Computed values

LaAuAs (P3m1) by SevenNet-0 (machine-learned potential) (remark: doubtful) -> compression modulus 91 GPa
MgSiPSb (I212121) by MACE-MPA-0+D3(BJ) (machine-learned potential) -> compression modulus 63 GPa
FrRbNa2OBr2 (I4mm, #107) by PET-MAD-S 1.6+D3(BJ) (machine-learned potential) -> compression modulus 15 GPa
In2GaAlP4 (P-4m2, #115) by DFT (r2SCAN) -> compression modulus 78 GPa
CaMg3Ta2N6 (P1, #1) by DFT (PBEsol) -> compression modulus 114 GPa
TaGeAs (P3_212, #153) by HSE12s -> compression modulus 164 GPa
Br4I3Cl (Imm2, #44) by PET-OMAD-S+D3(BJ) (machine-learned potential) -> compression modulus 15 GPa
La4Cu3Ge (Pmm2, #25) by MACE-MPA-0 (machine-learned potential) -> compression modulus 42 GPa